Computed values

Crystal & Case & Functional & Remark & Minimum Ir-Ir bond length between adsorbate and surface [Å] & Minimum bond length from adsorbed-species carbon to surface iridium [Å] & Largest Ir-C bond length inside the adsorbate [Å] & Largest C-O bond length inside the adsorbate [Å] & Largest Ir-O bond length inside the adsorbate [Å] & Longest C–C bond in the adsorbed species [Å] \\
\hline
Ir(hfac)(CO)2 adsorbed on Ir(111) precovered with 5.6 NH per nm² & 1.61 nm² cell, hfac: hexafluoroacetylacetonate & rev-vdW-DF2 & the layer rearranges into a lower form than its reference; the layer has a lower arrangement that the search missed; the search may have missed a lower arrangement of the layer & 2.63 & 1.95 & 2.03 & 1.27 & 2.11 & 1.54 \\